DFT results

monoclinic CeY2I6 in C2/m, no. 12 by r²SCAN+rVV10 => electron effective mass parallel to the layers 0.87 mₑ, m*_DOS (electrons) 3.1 mₑ, effective density of states for electrons at T = 300 K 1.4e+20 per cm³, spacing of the two lowest conduction bands in the spin channel of the CBM 0.09 eV, hole effective mass 12 mₑ, hole effective mass parallel to the layers 8.5 mₑ